DFT results

[revM06] AgLiIn2Te4 (Fmm2) (remark: doubtful: it includes the strain energy of another functional's geometry): energy relative to the I-4 order = 10.80 meV/atom
[mBEEF] CuHg2GaSe4 (Aem2) (remark: doubtful: it includes the strain energy of another functional's geometry): energy relative to the I-4 order = 5.997 meV/atom
[DFT (PBEsol)] CuHg2GaS4 (Ama2): energy relative to the I-4 order = 14.42 meV/atom
[optB88-vdW] BiGa2AlN4 (Ama2) (remark: doubtful: it includes the strain energy of another functional's geometry): energy relative to the I-4 order = 2.387 meV/atom
[PBEsol+D3] Zn4SeSTe2 (Ama2) (remark: doubtful: it includes the strain energy of another functional's geometry): energy relative to the I-4 order = 9.072 meV/atom
[r2SCAN meta-GGA] Na2AgBiS4 (P-42c), P-4 ordering, 67% unlike pairs: energy relative to the I-4 order = 31.49 meV/atom
[DFT (PBEsol)] Li2TlGaSe4 (Ama2): energy relative to the I-4 order = 29.07 meV/atom
[r2SCAN meta-GGA] Cd2SnSiAs4 (Fmm2): energy relative to the I-4 order = 47.41 meV/atom
[AM05] AgZnCdTlS4 (Ama2) (remark: doubtful: it includes the strain energy of another functional's geometry): energy relative to the I-4 order = 9.988 meV/atom
[GFN1-xTB (tight binding)] SnGeSi6 (P1): energy relative to the I-4 order = 10.56 meV/atom
[OFR2] Ag2CuNTe4 (I-42m) (remark: doubtful: it includes the strain energy of another functional's geometry): energy relative to the I-4 order = 49.18 meV/atom
[DFT (PBEsol)] Cu2InBSe4 (Aem2) (remark: doubtful: it relaxed to a cell whose proportions differ from the given one's by over 8%): energy relative to the I-4 order = 28.87 meV/atom
[DFT (PBEsol)] Ag2ZnCl4 (Fmm2): energy relative to the I-4 order = 0.182 meV/atom
[HSE06 hybrid DFT] Li2BeSiTe4 (P1) (remark: doubtful: it includes the strain energy of another functional's geometry): energy relative to the I-4 order = 114.3 meV/atom
[N12] CdHgZn2S4 (Ama2) (remark: doubtful: it includes the strain energy of another functional's geometry): energy relative to the I-4 order = 16.39 meV/atom